Relaxed structures from a DFT study of O on As's site at the Ga core of the perfect 60° dislocation in GaAs (F-43m)

They can include metastable forms and reference structures, such as a clean host or a free molecule. Learned potentials proposed many of the starting structures, and made any amorphous part.

The defect in the perfect supercell (As287Ga288O, charge -1), relaxed in r2SCAN:
576
Lattice="20.8284 -19.6372 0 20.8284 19.6372 0 0 0 16.0337" pbc="T T T"
As 20.82 -17.187 -0.001
As 13.885 -7.365 -0.001
Ga 9.256 -6.545 -0.001
As 9.253 -4.089 0
As 37.033 -4.11 0.035
Ga 4.62 -3.271 0
As 4.623 -0.815 0
As 11.568 -0.813 -0.002
As 39.325 -0.829 0.001
Ga 6.937 0.006 -0.001
Ga 41.639 -0.005 -0.002
As 6.941 2.462 -0.001
As 13.883 2.462 -0.002
As 16.197 5.737 0
Ga 18.514 6.548 0.002
As 11.576 9.023 -0.002
As 18.515 9.001 0.007
As 25.457 8.999 0
Ga 13.889 9.834 0.009
Ga 20.828 9.819 0.005
Ga 27.772 9.817 -0.002
As 13.902 12.282 0.027
As 20.828 12.273 0.008
As 27.77 12.273 0.001
Ga 16.213 13.082 0.042
Ga 23.14 13.092 0.004
As 23.134 15.547 0.002
Ga 18.507 16.357 0.011
Ga 29.018 -3.284 1.929
Ga 31.28 -0.08 1.934
Ga 19.664 -16.369 2.004
As 19.67 -13.912 2.002
As 26.613 -13.905 2.002
Ga 15.04 -13.101 2
Ga 21.984 -13.09 2.002
As 15.042 -10.643 2.001
As 21.989 -10.635 2.001
As 28.933 -10.629 2.002
Ga 10.414 -9.821 2.002
Ga 17.356 -9.822 2.001
Ga 24.306 -9.813 1.999
Ga 31.248 -9.803 2.006
As 10.413 -7.364 2.004
As 17.357 -7.365 2.001
As 24.311 -7.359 1.997
As 31.256 -7.354 1.998
Ga 12.727 -6.545 2.003
Ga 19.672 -6.545 2
Ga 26.63 -6.539 1.992
Ga 33.583 -6.549 2.031
As 5.78 -4.088 2.005
As 12.724 -4.089 2.003
As 19.673 -4.089 1.999
As 26.671 -4.087 1.966
As 33.576 -4.104 1.988
Ga 8.095 -3.27 2.004
Ga 15.039 -3.27 2.001
Ga 21.991 -3.274 1.994
Ga 35.883 -3.297 2.035
As 1.147 -0.82 2.004
As 8.095 -0.814 2.003
As 15.039 -0.814 2.002
As 21.989 -0.818 1.996
As 28.946 -0.832 1.971
As 35.868 -0.835 2.001
Ga 3.462 0.001 2.004
Ga 10.41 0.007 2.002
Ga 17.355 0.005 2
Ga 24.307 -0.004 1.989
Ga 38.174 -0.011 2.008
As 31.257 2.4 1.969
As 38.181 2.446 2.003
As 3.466 2.456 2.003
As 10.411 2.462 2.002
As 17.354 2.46 2.002
As 24.302 2.452 1.996
Ga 5.781 3.278 2.003
Ga 12.725 3.284 2.002
Ga 19.671 3.274 2.001
Ga 26.619 3.266 1.99
Ga 33.556 3.254 1.994
As 12.726 5.739 2.002
As 19.671 5.728 2.006
As 26.616 5.723 1.999
As 33.555 5.714 1.999
Ga 21.986 6.545 2.003
Ga 28.932 6.539 1.996
Ga 8.1 6.556 2.003
Ga 15.043 6.554 2.008
As 15.045 9.006 2.014
As 21.986 9 2.009
As 28.928 8.996 2.002
Ga 17.362 9.812 2.018
Ga 24.3 9.819 2.005
As 17.373 12.261 2.033
As 24.299 12.274 2.008
Ga 19.679 13.088 2.019
Ga 26.612 13.093 2.005
As 19.669 15.542 2.017
Ga 21.979 16.363 2.01
As 20.824 -17.184 4.009
Ga 23.137 -16.363 4.008
As 16.199 -13.914 4.006
As 23.141 -13.908 4.007
Ga 18.512 -13.094 4.006
Ga 25.456 -13.087 4.007
As 11.571 -10.643 4.005
As 18.515 -10.638 4.006
As 25.459 -10.633 4.006
Ga 13.885 -9.822 4.005
Ga 20.83 -9.817 4.005
Ga 27.775 -9.812 4.006
As 13.885 -7.365 4.006
As 20.833 -7.362 4.003
As 27.779 -7.36 4.002
Ga 9.255 -6.545 4.008
Ga 16.199 -6.546 4.005
Ga 23.15 -6.543 4
Ga 30.098 -6.545 4.001
As 9.251 -4.089 4.01
As 16.197 -4.089 4.005
As 23.163 -4.089 3.99
As 30.098 -4.092 3.981
As 37.037 -4.097 4.04
Ga 4.622 -3.272 4.012
Ga 11.566 -3.269 4.008
Ga 18.512 -3.27 4.002
Ga 25.491 -3.277 3.974
Ga 32.414 -3.283 3.983
As 4.622 -0.817 4.009
As 11.567 -0.814 4.007
As 18.512 -0.814 4.005
As 25.468 -0.822 3.989
As 32.405 -0.831 3.983
As 39.339 -0.822 4.013
Ga 6.936 0.003 4.008
Ga 13.882 0.006 4.006
Ga 20.829 0 4
Ga 27.789 -0.014 3.983
Ga 34.718 -0.013 4.003
Ga 41.65 -0.003 4.011
As 27.778 2.444 3.99
As 34.713 2.445 4.004
As 6.939 2.458 4.008
As 13.882 2.462 4.007
As 20.828 2.455 4.005
Ga 30.101 3.242 3.977
Ga 9.253 3.279 4.008
Ga 16.198 3.279 4.009
Ga 23.144 3.271 4.001
Ga 37.024 3.266 4.007
As 9.255 5.733 4.008
As 16.198 5.732 4.014
As 23.142 5.727 4.007
As 30.09 5.706 3.992
Ga 18.515 6.544 4.014
Ga 25.458 6.544 4.003
Ga 32.4 6.536 4.002
Ga 11.57 6.554 4.01
As 11.573 9.006 4.011
As 18.517 8.996 4.022
As 25.457 9 4.009
Ga 13.89 9.818 4.023
Ga 20.83 9.817 4.016
Ga 27.771 9.819 4.005
As 13.894 12.267 4.037
As 20.833 12.271 4.023
As 27.769 12.275 4.009
Ga 16.206 13.087 4.03
Ga 23.144 13.091 4.016
As 23.138 15.546 4.016
Ga 18.516 16.36 4.025
Ga 19.665 -16.367 6.013
As 19.669 -13.911 6.012
As 26.612 -13.906 6.012
Ga 15.041 -13.096 6.011
Ga 21.983 -13.091 6.011
As 15.043 -10.639 6.01
As 21.986 -10.636 6.01
As 28.93 -10.631 6.012
Ga 10.415 -9.822 6.01
Ga 17.357 -9.82 6.01
Ga 24.301 -9.816 6.01
Ga 31.245 -9.809 6.015
As 10.414 -7.365 6.011
As 17.358 -7.364 6.009
As 24.303 -7.362 6.007
As 31.245 -7.358 6.014
Ga 12.728 -6.545 6.011
Ga 19.674 -6.545 6.007
Ga 26.621 -6.543 6.006
Ga 33.561 -6.539 6.032
As 5.776 -4.09 6.019
As 12.726 -4.089 6.011
As 19.674 -4.09 6.002
As 26.618 -4.09 5.994
As 33.554 -4.09 6
Ga 8.092 -3.271 6.015
Ga 15.041 -3.269 6.01
Ga 21.993 -3.274 5.994
Ga 28.937 -3.277 5.988
Ga 35.866 -3.28 6.035
As 1.15 -0.819 6.018
As 8.094 -0.815 6.013
As 15.04 -0.813 6.011
As 21.989 -0.819 6.001
As 28.932 -0.822 5.994
As 35.866 -0.824 6.016
Ga 3.463 0.001 6.015
Ga 10.409 0.005 6.012
Ga 17.355 0.006 6.011
Ga 24.307 -0.005 5.996
Ga 31.249 -0.008 5.99
Ga 38.177 -0.007 6.017
As 31.243 2.449 5.997
As 38.181 2.45 6.013
As 3.467 2.456 6.013
As 10.41 2.46 6.013
As 17.353 2.463 6.016
As 24.304 2.451 6.001
Ga 5.781 3.277 6.012
Ga 12.725 3.281 6.013
Ga 19.672 3.273 6.012
Ga 26.621 3.267 5.997
Ga 33.557 3.264 6.008
As 12.726 5.734 6.016
As 19.671 5.727 6.018
As 26.617 5.723 6.003
As 33.556 5.722 6.008
Ga 21.986 6.545 6.014
Ga 28.933 6.538 5.997
Ga 8.098 6.553 6.012
Ga 15.042 6.553 6.021
As 15.042 9.004 6.031
As 21.985 9 6.021
As 28.93 8.996 6.005
Ga 17.357 9.819 6.025
Ga 24.3 9.818 6.015
As 17.359 12.271 6.034
As 24.299 12.274 6.021
Ga 19.671 13.091 6.026
Ga 26.612 13.092 6.016
As 19.668 15.545 6.033
Ga 21.979 16.363 6.023
As 20.822 -17.185 8.018
Ga 23.135 -16.364 8.017
As 16.197 -13.914 8.016
As 23.14 -13.909 8.016
Ga 18.51 -13.095 8.016
Ga 25.454 -13.088 8.016
As 11.572 -10.639 8.014
As 18.514 -10.639 8.015
As 25.458 -10.634 8.015
Ga 13.886 -9.82 8.015
Ga 20.828 -9.819 8.015
Ga 27.773 -9.81 8.016
As 13.886 -7.364 8.015
As 20.83 -7.364 8.013
As 27.775 -7.358 8.014
Ga 9.257 -6.545 8.017
Ga 16.201 -6.545 8.014
Ga 23.146 -6.546 8.012
Ga 30.091 -6.534 8.02
As 9.254 -4.089 8.018
As 16.201 -4.089 8.013
As 23.137 -4.092 8.002
As 30.084 -4.084 7.995
As 37.012 -4.09 8.048
Ga 4.613 -3.273 8.026
Ga 11.569 -3.269 8.016
Ga 18.518 -3.272 8.01
Ga 25.451 -3.276 7.998
Ga 32.406 -3.279 8.021
As 4.62 -0.817 8.021
As 11.568 -0.813 8.017
As 18.515 -0.816 8.012
As 25.457 -0.82 8.001
As 32.391 -0.821 7.998
As 39.331 -0.822 8.024
Ga 6.935 0.003 8.018
Ga 13.883 0.008 8.016
Ga 20.833 -0.002 8.009
Ga 27.774 -0.003 8.002
Ga 34.704 -0.012 8.023
Ga 41.643 -0.004 8.021
As 34.71 2.447 8.015
As 6.938 2.458 8.018
As 13.882 2.464 8.019
As 20.831 2.453 8.013
As 27.773 2.454 8.002
Ga 9.253 3.28 8.017
Ga 16.196 3.288 8.023
Ga 23.148 3.268 8.009
Ga 30.087 3.276 8.001
Ga 37.021 3.266 8.018
As 9.255 5.734 8.017
As 16.193 5.745 8.033
As 23.146 5.724 8.015
As 30.085 5.731 8.005
Ga 18.512 6.55 8.023
Ga 25.462 6.541 8.011
Ga 32.401 6.54 8.014
Ga 11.569 6.56 8.02
As 11.57 9.012 8.022
As 18.511 9.003 8.031
As 25.459 8.997 8.017
Ga 13.883 9.837 8.033
Ga 20.825 9.82 8.026
Ga 27.774 9.814 8.013
As 13.879 12.286 8.045
As 20.825 12.275 8.032
As 27.772 12.271 8.018
Ga 16.192 13.097 8.032
Ga 23.138 13.092 8.025
As 23.123 15.547 8.036
Ga 18.494 16.359 8.035
Ga 19.659 -16.371 10.022
As 19.667 -13.915 10.021
As 26.613 -13.905 10.021
Ga 15.04 -13.098 10.021
Ga 21.981 -13.093 10.021
As 15.043 -10.641 10.02
As 21.986 -10.638 10.02
As 28.931 -10.626 10.021
Ga 10.415 -9.821 10.019
Ga 17.356 -9.821 10.02
Ga 24.301 -9.816 10.02
Ga 31.243 -9.788 10.022
As 10.414 -7.364 10.021
As 17.357 -7.365 10.019
As 24.304 -7.363 10.017
As 31.248 -7.341 10.029
Ga 12.729 -6.545 10.02
Ga 19.672 -6.546 10.018
Ga 26.62 -6.539 10.02
Ga 33.554 -6.474 10.036
As 5.781 -4.091 10.024
As 12.728 -4.089 10.019
As 19.672 -4.091 10.016
As 26.604 -4.088 9.998
Ga 8.096 -3.269 10.022
Ga 15.043 -3.27 10.018
Ga 21.989 -3.275 10.013
Ga 28.926 -3.274 10.004
Ga 35.8 -3.296 10.04
As 1.141 -0.821 10.028
As 8.096 -0.813 10.022
As 15.042 -0.814 10.019
As 21.988 -0.82 10.014
As 28.927 -0.818 9.998
As 35.85 -0.834 10.032
Ga 3.457 -0.001 10.025
Ga 10.411 0.009 10.021
Ga 17.358 0.004 10.018
Ga 24.306 -0.005 10.011
Ga 31.246 -0.004 10.013
Ga 38.156 -0.013 10.024
As 38.176 2.445 10.023
As 3.464 2.454 10.023
As 10.412 2.465 10.022
As 17.357 2.459 10.021
As 24.303 2.451 10.014
As 31.236 2.457 10.001
Ga 5.779 3.278 10.022
Ga 12.726 3.288 10.023
Ga 19.674 3.273 10.018
Ga 26.62 3.267 10.011
Ga 33.552 3.26 10.022
As 12.726 5.745 10.027
As 19.672 5.728 10.024
As 26.617 5.724 10.016
As 33.557 5.72 10.019
Ga 21.988 6.544 10.02
Ga 28.932 6.541 10.015
Ga 8.099 6.559 10.021
Ga 15.034 6.584 10.039
As 21.987 8.999 10.026
As 28.93 8.998 10.019
Ga 17.35 9.829 10.034
Ga 24.301 9.817 10.022
As 17.349 12.279 10.038
As 24.299 12.272 10.026
Ga 19.66 13.095 10.035
Ga 26.613 13.091 10.023
Ga 21.946 16.361 10.041
As 33.484 -4.044 10.066
As 15.024 9.048 10.06
As 19.621 15.547 10.061
As 20.815 -17.192 12.027
Ga 23.131 -16.367 12.027
As 16.195 -13.923 12.025
As 23.14 -13.911 12.025
Ga 18.507 -13.1 12.025
Ga 25.455 -13.085 12.026
As 11.571 -10.64 12.024
As 18.512 -10.642 12.024
As 25.463 -10.632 12.024
Ga 13.885 -9.821 12.024
Ga 20.827 -9.821 12.024
Ga 27.779 -9.801 12.026
As 13.885 -7.365 12.024
As 20.829 -7.365 12.022
As 27.789 -7.352 12.023
Ga 9.257 -6.545 12.025
Ga 16.2 -6.545 12.023
Ga 23.145 -6.546 12.021
Ga 30.093 -6.477 12.024
As 9.255 -4.089 12.025
As 16.199 -4.09 12.023
As 23.147 -4.092 12.019
As 30.13 -4.046 11.97
Ga 4.62 -3.271 12.027
Ga 11.569 -3.269 12.024
Ga 18.515 -3.272 12.021
Ga 25.467 -3.278 12.014
As 32.371 -0.892 11.976
As 4.623 -0.816 12.027
As 11.569 -0.813 12.024
As 18.514 -0.816 12.022
As 25.463 -0.822 12.014
As 39.313 -0.832 12.031
Ga 6.938 0.007 12.026
Ga 13.884 0.007 12.023
Ga 20.831 -0.001 12.019
Ga 27.784 -0.011 12.012
Ga 34.649 -0.037 12.028
Ga 41.631 -0.011 12.032
As 27.775 2.448 12.015
As 34.706 2.427 12.025
As 6.941 2.463 12.025
As 13.884 2.462 12.025
As 20.83 2.454 12.022
Ga 9.255 3.289 12.026
Ga 16.198 3.282 12.024
Ga 23.147 3.27 12.019
Ga 30.093 3.262 12.015
Ga 37.011 3.254 12.027
As 9.26 5.746 12.026
As 16.198 5.738 12.029
As 23.145 5.725 12.024
As 30.087 5.72 12.02
Ga 25.46 6.543 12.021
Ga 32.4 6.54 12.022
Ga 11.573 6.575 12.031
Ga 18.515 6.551 12.028
As 11.573 9.035 12.03
As 18.513 9.004 12.034
As 25.458 8.998 12.026
Ga 20.827 9.82 12.03
Ga 27.773 9.817 12.024
As 20.825 12.274 12.035
As 27.771 12.273 12.026
Ga 16.185 13.102 12.037
Ga 23.138 13.091 12.03
As 23.134 15.546 12.031
As 36.902 -4.096 12.1
Ga 13.863 9.912 12.071
As 13.848 12.393 12.096
Ga 18.419 16.354 12.072
Ga 32.555 -3.404 12.357
Ga 19.639 -16.395 14.03
As 19.658 -13.932 14.028
As 26.627 -13.889 14.028
Ga 15.04 -13.099 14.027
Ga 21.974 -13.102 14.028
As 15.042 -10.641 14.028
As 21.983 -10.644 14.027
As 28.968 -10.585 14.027
Ga 10.414 -9.821 14.028
Ga 17.355 -9.821 14.028
Ga 24.299 -9.819 14.026
Ga 31.292 -9.718 14.03
As 10.414 -7.364 14.029
As 17.357 -7.365 14.027
As 24.304 -7.365 14.025
As 31.329 -7.235 14.025
Ga 12.728 -6.545 14.028
Ga 19.672 -6.546 14.026
Ga 26.621 -6.54 14.019
As 5.781 -4.09 14.031
As 12.726 -4.089 14.028
As 19.672 -4.091 14.025
As 26.632 -4.089 14.018
Ga 8.095 -3.269 14.029
Ga 15.041 -3.27 14.027
Ga 21.99 -3.274 14.022
Ga 28.964 -3.296 13.968
As 35.782 -0.943 14.029
As 1.149 -0.819 14.031
As 8.096 -0.814 14.029
As 15.041 -0.814 14.027
As 21.988 -0.819 14.023
As 28.945 -0.832 14.009
Ga 38.11 -0.079 14.032
Ga 3.464 0.004 14.03
Ga 10.411 0.007 14.028
Ga 17.356 0.004 14.026
Ga 24.306 -0.005 14.018
Ga 31.276 -0.031 13.968
As 31.245 2.432 14.018
As 38.151 2.4 14.028
As 3.471 2.461 14.029
As 10.412 2.463 14.028
As 17.356 2.46 14.028
As 24.303 2.452 14.023
Ga 5.787 3.289 14.028
Ga 12.726 3.285 14.028
Ga 19.673 3.274 14.026
Ga 26.62 3.267 14.019
Ga 33.553 3.259 14.021
As 12.727 5.741 14.03
As 19.672 5.728 14.031
As 26.616 5.724 14.025
As 33.556 5.718 14.026
Ga 21.987 6.545 14.028
Ga 28.932 6.54 14.024
Ga 8.117 6.588 14.029
Ga 15.04 6.564 14.029
As 15.04 9.02 14.037
As 21.986 9 14.033
As 28.929 8.997 14.028
Ga 17.357 9.829 14.039
Ga 24.3 9.818 14.03
As 17.35 12.279 14.045
As 24.299 12.273 14.033
Ga 19.662 13.089 14.04
Ga 26.613 13.092 14.03
As 19.654 15.543 14.038
Ga 21.97 16.363 14.031
Ga 33.639 -6.241 14.15
Ga 35.622 -3.45 14.161
O 33.99 -4.387 14.722
Ga 32.647 -3.442 15.829
As 30.215 -4.092 15.942
As 32.442 -0.937 15.946
Ga 23.135 -16.364 16.032
As 16.197 -13.922 16.03
As 23.142 -13.909 16.031
Ga 18.508 -13.099 16.031
Ga 25.457 -13.084 16.03
As 11.571 -10.641 16.032
As 18.513 -10.642 16.031
As 25.465 -10.631 16.029
Ga 13.884 -9.822 16.032
Ga 20.828 -9.82 16.031
Ga 27.782 -9.805 16.027
As 20.83 -7.364 16.03
As 27.786 -7.354 16.024
Ga 16.199 -6.545 16.031
Ga 23.147 -6.545 16.028
Ga 30.102 -6.531 16.017
As 16.198 -4.09 16.031
As 23.151 -4.091 16.025
Ga 11.568 -3.269 16.032
Ga 18.514 -3.271 16.029
Ga 25.473 -3.277 16.017
As 18.513 -0.816 16.03
As 25.465 -0.821 16.02
Ga 13.883 0.007 16.031
Ga 20.831 -0.001 16.027
Ga 27.787 -0.012 16.003
Ga 34.706 -0.022 16.019
As 27.776 2.446 16.021
As 34.71 2.436 16.026
As 20.829 2.455 16.03
Ga 9.254 3.285 16.031
Ga 16.198 3.282 16.031
Ga 23.145 3.271 16.026
Ga 30.094 3.256 16.017
Ga 37.019 3.255 16.029
As 9.258 5.741 16.032
As 23.144 5.726 16.032
As 30.087 5.716 16.027
Ga 25.459 6.543 16.029
Ga 32.4 6.538 16.029
Ga 11.57 6.567 16.03
